Computed values

ωB97M-V//ωB97X-D3(BJ) run on gas-phase dissociation guan → CH3CHNC(N(CH3)2)NCH(CH3)2 + CH3, parent molecule: the neutral radical of the N,N'-diisopropyl-2-dimethylamidoguanidinato ligand (remark: not checked against measurements) finished: bond dissociation energy at 0 K = 0.91 eV
ωB97M-V//ωB97X-D3(BJ) run on gas-phase dissociation Rh(allyl)(CO) → Rh(allyl) + CO (remark: not checked against measurements) finished: bond dissociation energy at 0 K = 1.81 eV
CCSD(T)//ωB97X-D3(BJ) run on gas-phase dissociation SbH2(OEt) → SbH(OEt) + H (remark: not checked against measurements) finished: bond dissociation energy at 0 K = 2.76 eV
ωB97M-V//ωB97X-D3(BJ) run on gas-phase dissociation Ta(NEt)Cl3 → Ta(NEt)Cl2 + Cl (remark: not checked against measurements) finished: bond dissociation energy at 0 K = 4.87 eV
PBE0-D3(BJ)//ωB97X-D3(BJ) run on the gas-phase dissociation HtBu-amd → (CH3)2CNC(CH3)NHC(CH3)3 + CH3, parent molecule: N,N'-di-tert-butylacetamidine (remark: not checked against measurements) finished: bond dissociation energy at 0 K = 2.92 eV
PBE0-D3(BJ)//ωB97X-D3(BJ) run on gas-phase dissociation Rh(acac)(C2H4) → Rh(acac) + C2H4, acac: acetylacetonato (remark: not checked against measurements; a ground state's spin is unsure) finished: bond dissociation energy at 0 K = 1.94 eV
B2GP-PLYP-D3(BJ)//ωB97X-D3(BJ) run on SiH2 + SiH3 dissociation channel of the isolated Si2H5 molecule (remark: not checked against measurements) finished: bond dissociation energy at 0 K = 2.46 eV
CCSD(T)//ωB97X-D3(BJ) run on CoOF2 → CoF2 + O (gas phase) (remark: not checked against measurements; some of this molecule's thresholds have a large triples correction) finished: bond dissociation energy at 0 K = 2.04 eV
ωB97M-V//ωB97X-D3(BJ) run on gas-phase dissociation Ru(chd)(CO) → Ru(CO) + chd, chd: 1,3-cyclohexadiene (remark: not checked against measurements) finished: bond dissociation energy at 0 K = 2.47 eV
CCSD(T)//ωB97X-D3(BJ) run on SiH3 + NiPr2 dissociation channel of the isolated SiH3(NiPr2) molecule (remark: not checked against measurements) finished: bond dissociation energy at 0 K = 3.76 eV
B2GP-PLYP-D3(BJ)//ωB97X-D3(BJ) run on Ir(OH) + OH dissociation channel of the isolated Ir(OH)2 molecule (remark: not checked against measurements; a ground state's spin is unsure) finished: bond dissociation energy at 0 K = 3.91 eV
ωB97M-V//ωB97X-D3(BJ) run on NiOBr → NiO + Br (gas phase) (remark: not checked against measurements) finished: bond dissociation energy at 0 K = 2.93 eV
PBE0-D3(BJ)//ωB97X-D3(BJ) run on reaction HI(g) → I(g) + H(g) (remark: not checked against measurements) finished: bond dissociation energy at 0 K = 2.93 eV
B2GP-PLYP-D3(BJ)//ωB97X-D3(BJ) run on gas-phase dissociation n-Si4H10 → SiH3SiHSiH2SiH3 + H, parent molecule: tetrasilane (remark: not checked against measurements) finished: bond dissociation energy at 0 K = 3.55 eV
B2GP-PLYP-D3(BJ)//ωB97X-D3(BJ) run on the gas-phase dissociation InMe2(acac) → InMe2 + acac, acac: acetylacetonato (remark: not checked against measurements) finished: bond dissociation energy at 0 K = 4.24 eV
CCSD(T)//ωB97X-D3(BJ) run on the gas-phase dissociation PF2Br → PF2 + Br (remark: not checked against measurements) finished: bond dissociation energy at 0 K = 2.93 eV
B2GP-PLYP-D3(BJ)//ωB97X-D3(BJ) run on gas-phase dissociation AlMe2(iBu) → AlMe(iBu) + CH3 (remark: not checked against measurements) finished: bond dissociation energy at 0 K = 3.45 eV
r2SCAN-D4//ωB97X-D3(BJ) run on gas-phase dissociation BF3(thf) → BF3 + THF, thf: tetrahydrofuran (remark: not checked against measurements) finished: bond dissociation energy at 0 K = 0.74 eV
CCSD(T)//ωB97X-D3(BJ) run on gas-phase dissociation WO2Me2 → W(O)Me2 + O (remark: not checked against measurements; some of this molecule's thresholds have a large triples correction; a ground state's spin is unsure) finished: bond dissociation energy at 0 K = 7.75 eV
ωB97M-V//ωB97X-D3(BJ) run on RuF3Cl → RuF3 + Cl (gas phase) (remark: not checked against measurements; a ground state's spin is unsure) finished: bond dissociation energy at 0 K = 2.20 eV
ωB97M-V//ωB97X-D3(BJ) run on gas-phase dissociation BF3(PMe3) → BF3 + PMe3 (remark: not checked against measurements) finished: bond dissociation energy at 0 K = 0.65 eV
PBE0-D3(BJ)//ωB97X-D3(BJ) run on GeFCl → GeCl + F (gas phase) (remark: not checked against measurements) finished: bond dissociation energy at 0 K = 5.30 eV
PBE0-D3(BJ)//ωB97X-D3(BJ) run on reaction CrI(g) → Cr(g) + I(g) (remark: not checked against measurements; includes a large, rough spin-orbit shift) finished: bond dissociation energy at 0 K = 2.60 eV
PBE0-D3(BJ)//ωB97X-D3(BJ) run on gas-phase dissociation BCl3(NMe3) → BCl2(NMe3) + Cl (remark: not checked against measurements) finished: bond dissociation energy at 0 K = 4.84 eV